Computed values

Pd3Se4 (R-3m, #166) | vdW-DF-cx | calculated band gap 0.00 eV
Cd7HgSi8As4P12 (P1, #1) | r2SCANh | calculated band gap 1.97 eV
Mg2Nb2O7 (C2/m) | HSE06 | calculated band gap 4.98 eV
CuCsSe (Pmma, #51) | HSEsol | calculated band gap 2.43 eV